Simulation summary

LaLuPt (P4/nmm)
functional: r²SCAN+D4
net magnetization: 0.00 μB/atom

wurtzite GaAs (P63mc)
functional: HSE06
theoretical minimum direct energy gap: 1.35 eV
theoretical fundamental gap including spin–orbit effects: 1.23 eV
expt.: GaAs (ZnS type, F-43m): band gap 1.35 eV (298 K); GaAs (zincblende, F-43m): band gap 1.5 eV

Zr2TiO6 (P42/mnm)
functional: r²SCAN
E_f: -3.55 eV/atom

ordered Mg₀.₇₅Zn₀.₂₅Se (P4̄3m)
functional: r²SCAN+rVV10
calculated density: 3.75 g/cm3
energy above the lowest-energy combination of other phases: 31 meV per atom
cohesive energy: 3.52 eV/atom

LaMoO₃ (Pnma), temperature: 300
functional: Boltzmann equation in r²SCAN+U
mean fractional linewidth ⟨Γ/ω⟩ at T = 300 K from the r2SCAN+U phonon Boltzmann equation: 2.20 %
κC/(κP + κC) at T = 300 K (r2SCAN+U phonon BTE): 7.10 %

CaMgF₄ (P2₁/c)
functional: r²SCAN
bulk elastic modulus: 80 GPa

AgCd2GaTe4 (I-42m)
functional: AMSET without the carriers' screening of phonons (r²SCAN's bands fitted to HSE06's, with spin-orbit coupling)
hole mobility at 900 K (AMSET): 21 cm2/V·s
peak thermoelectric power factor (PF) for holes calculated with AMSET at 900 K: 16.0 μW/(cm K²)
AMSET thermopower at 900 K for 10¹⁹ cm⁻³ hole doping: 418 uV/K
ZT_max (p-type, T = 900 K, κph assumed): 0.89
hole mobility μh at 900 K along the second-highest-mobility axis (AMSET): 21 cm2/V·s
polar optical phonon scattering rate of holes in the pure crystal at 900 K: 129.8 per ps

Sr₂FeTaO₆ (P2₁/c)
functional: r²SCAN
calculated density: 6.74 g/cm3
energy above the lowest-energy combination of other phases: -31 meV per atom
cohesive energy: 6.25 eV/atom

Bi₂Ge₃O₉ (P6₃/m)
functional: HSE06
theoretical bandgap: 4.53 eV

HgZn3Te4 (Pmn21)
functional: AMSET without the carriers' screening of phonons (r²SCAN's bands fitted to HSE06's, with spin-orbit coupling)
μn at 600 K from AMSET: 275 cm2/V·s
Seebeck coefficient calculated with AMSET at 600 K and an electron concentration of 10¹⁹ cm⁻³: -126 uV/K
μe (AMSET, 600 K, second-best axis): 258 cm2/V·s
intrinsic electron–polar-phonon scattering rate at 600 K: 51.0 per ps
POP share of the total electron scattering rate at 600 K (pure crystal): 95 %
n-type power factor anisotropy at 600 K (AMSET, best-axis peak over worst-axis value at the same doping): 1.4

Ag₂O₃ (disilver trioxide) (Fdd2)
functional: r²SCAN
E_f: -0.05 eV/atom
expt.: formation enthalpy 33.89 kJ/mol

MgGa₂SnN₄ (I4̄2m)
functional: derived from AMSET without the carriers' screening of phonons (r²SCAN's bands fitted to HSE06's, with spin-orbit coupling), and from the phonons' Boltzmann equation (r²SCAN+rVV10)
peak n-type ZT at 900 K with the lattice thermal conductivity scaled from 300 K: 0.021